Within r²SCAN, the recoil ejection of Si2HCl3 from the surface of initially bare Si(100), with buckled dimers (p(2×2)), then modified (added HCl: 6.8 per nm²) (kick along the outward normal to the group Si2HCl3 as a whole, which has 2 Si-Si bonds to the surface and whose Si lies 3.16 Å below the highest atom, 1.18 nm² cell at 0 K) (remark: on a coarse k-mesh that may miss the band edges) is found to have a computed E<sub>g</sub> (slab, before recoil) of 1.85 eV.
The recoil ejection of SiO from the surface of 2×1-reconstructed Si<sub>0.5</sub>Ge<sub>0.5</sub>(100) with one H on each dimer atom, modified by adding O at 6.5 per nm² (kick along the outward normal to the group SiO as a whole with ligands that it shared with its neighbours, which has 2 Si-Si, 1 Si-Ge and 1 O-Si bonds to the surface and whose Si lies 3.56 Å below the highest atom, 1.22 nm² cell at 0 K) was studied in r²SCAN (remark: on a coarse k-mesh that may miss the band edges), where its computed E<sub>g</sub> (slab, before recoil) equals 1.89 eV.
Within r²SCAN, the recoil ejection of O from the surface of hydroxylated monoclinic HfO2(-111), with 2.3 terminal OH and 2.3 bridging OH per nm² (kick along the outward normal to the O atom, which has 3 O-Hf bonds to the surface and lies 1.75 Å below the highest atom, 1.31 nm² cell at 0 K) (remark: on a coarse k-mesh that may miss the band edges) is found to have a computed E<sub>g</sub> (slab, before recoil) of 4.91 eV.
The recoil ejection of Br from the surface of initially bare amorphous InGaZnO4, then modified (added HBr: 6.0 per nm²) (kick along the outward normal to the Br atom, which has 1 Br-Zn bond to the surface and is outermost, 1.16 nm² cell at 0 K) was studied in r²SCAN (remark: a learned potential made the glass; on a coarse k-mesh that may miss the band edges), where its computed E<sub>g</sub> (slab, before recoil) equals 1.32 eV.